crystal; symmetry; system; method; remark; energy of formation [eV/atom]
hexagonal ordered Si0.5Sn0.5; P63mc; -; DFT (LDA); -; 0.15
monoclinic CoNiAu2Sn4; C2/m; -; SevenNet-l3i5 (machine-learned potential); -; -0.19
tetragonal Ga2Al2B3As7; I-4m2; -; revTPSS; doubtful: it includes the strain energy of another functional's geometry; -0.03
trigonal ordered Si0.25Ge0.75; P3m1; -; DFT-PBE; -; 0.03
rhombohedral Au2BiCl; R3m; -; DFT-PBE; -; 0.10
trigonal Al3PAs2; P3m1; -; WC; -; -0.50
TaSiC2; R3m; -; PET-MAD-S 1.6 (machine-learned potential); -; -0.06
orthorhombic BaPbSn2O6; Pmm2; -; DFT-PBEsol; -; -1.89
tetragonal CuZnO2; P-4m2; -; DFT-PBEsol; -; -0.89
monoclinic Pb3ZrTi2O9; Pm; -; DFT (LDA); -; -2.76
rhombohedral Y2ScAlN4; R-3m; -; DFT (LDA); -; -1.84
orthorhombic TiVO4; Pmc21; -; DFT-PBE; doubtful: it includes the strain energy of another functional's geometry; -2.64
hexagonal BaAu2; P6/mmm; -; DFT-PBEsol; -; -0.66
InAl2AsBi2; Cm; -; PET-MAD-S 1.6 (machine-learned potential); -; -0.16
SnBiSbS4; R3m; -; rSCAN; doubtful: it includes the strain energy of another functional's geometry; -0.34
PdN6H12O4; C2/m; -; rev-vdW-DF2; -; -0.36
trigonal ZrSi3C2Ge2; P3m1; -; DFT-PBE; doubtful: it includes the strain energy of another functional's geometry; 0.05
orthorhombic Na4AgCl5; Immm; -; DFT-PBE; -; -1.56
GaAl5Sb6; Pm; -; PET-MAD-S 1.6+D3(BJ) (machine-learned potential); -; -0.22
trigonal GaB5P6; P31m; -; PET-OMat-S (machine-learned potential); -; -0.31
hexagonal ordered Sn0.25Ge0.75; P63mc; -; DFT-r2SCAN; doubtful: it includes the strain energy of another functional's geometry; 0.06
Pb3HfSn2O9; Cmmm; -; DFT-r2SCAN; -; -2.01
hexagonal NiPtAl6; P-6m2; -; PET-OMat-S (machine-learned potential); -; -0.41
tetragonal KLaSn2Se6; P4/mmm; -; DFT-r2SCAN; -; -0.90
tetragonal ordered Sn0.5Ge0.5S2; P-421m; -; DFT-PBE; -; -0.03
rhombohedral H2ZrTeO6; R-3; -; DFT-r2SCAN; -; -1.65
Pt2Pd3Ge2Si3; P3m1; -; PET-OMat-S (machine-learned potential); -; -0.22
Ga2NP; R3m; -; PET-OMat-S (machine-learned potential); -; -0.21
trigonal LaTiY2O6; P3m1; -; SevenNet-l3i5 (machine-learned potential); -; -3.17
triclinic InGaAl2Sb4; P1; P1 ordered phase, 50% dissimilar pairs; revTPSS; doubtful: it includes the strain energy of another functional's geometry; -0.06
monoclinic Ge2Sc2SeTe4; Cm; -; r²SCAN+rVV10; -; -0.84
orthorhombic GeZnO2; Pmc21; -; SevenNet-l3i5 (machine-learned potential); doubtful: it relaxed to a cell whose proportions differ from the given one's by over 8%; -1.27